Calculated properties

optB88-vdW//rev-vdW-DF2 predicts that the reaction Ru(C2H5)Cp(CO)* → RuCp(CO)* + C2H5* on Ru(0001) (remark: this method puts whole depositions too far uphill) has a ΔE_rxn (species adsorbed separately) of -0.59 eV.